[BEEF-vdW] Li2InGaSe4 in I-4, Pb_Ga defect, substitution level 1/5 (remark: doubtful: it includes the strain energy of another functional's geometry): ΔE_sub = 1.43 eV